Simulation summary

ZnMg₃S₂Te₂ (Cmm2) / PBEsol / unit-cell edge length a: 8.404 Å / length of lattice vector b: 8.523 Å / c: 5.894 Å
MnCo (Pm-3m), (110) surface, 9.9 Å film / PET-OMat-S (machine-learned potential) / E_surf: 2.39 J/m²